{"formula": "HfTaPt10", "sg": "C2/m", "xc": "MACE-MPA-0 (machine-learned potential)", "bulk modulus [GPa]": 242}
{"formula": "RbNaAg4Au2S4", "sg": "C2/m", "xc": "DFT-PBEsol", "bulk modulus [GPa]": 16}